Simulation summary

CH3C(C)CHC(C)CH3 on O/Ru(0001) at an O precoverage of 3.9 atoms/nm², A = 1.02 nm² | rev-vdW-DF2 | Bader net charge Q_ads -0.85 e | work function change upon adsorption, ΔΦ -0.78 eV | highest harmonic wavenumber of the adsorbate 3057 cm⁻¹
N2H4 adsorbed on Rh(111) precovered with 1.9 acac per nm², 1.57 nm² cell, acac: acetylacetonate | rev-vdW-DF2 | Bader net charge Q_ads 0.40 e | work function change upon adsorption, ΔΦ -0.42 eV | highest harmonic wavenumber of the adsorbate 3367 cm⁻¹
HCHO on unpassivated, bare Mo(110), non-dissociative adsorption, θ = 0.89 nm⁻² | r²SCAN+rVV10 | sum of the net atomic Bader charges over the adsorbate -1.04 e | adsorption-induced work function change -0.19 eV
Hf(OiPr)4 adsorbed on bare TiN(100), non-dissociative adsorption, θ = 0.56 nm⁻² | r²SCAN+rVV10 | sum of the net atomic Bader charges over the adsorbate -0.54 e | adsorption-induced work function change -0.73 eV
SiH3(NiPr2) adsorbed on bare Si(100), with buckled dimers (p(2×2)), coverage 0.85 per nm², intact | r²SCAN+rVV10 (remark: at best metastable, as a reacted form is lower in r2SCAN+rVV10) | sum of the net atomic Bader charges over the adsorbate -0.03 e | adsorption-induced change in vacuum level, ΔE_vac -1.10 eV
thiophene adsorbed on α-cristobalite SiO2(101) with 2.4 OSiMe3 and 2.4 OH per nm², coverage 0.61 per nm², intact | r²SCAN+rVV10 (remark: one of several forms of this termination) | sum of the net atomic Bader charges over the adsorbate 0.03 e | adsorption-induced change in vacuum level, ΔE_vac -0.05 eV